Calculated properties

TiVInC [P63mc], neutral C vacancy by GGA-PBEsol => net moment change per monovacancy (ΔM_vac) 0.00 μ_B
PbSiF6 [R-3m] by r2SCAN+rVV10 => ΔEf -3.20 eV per atom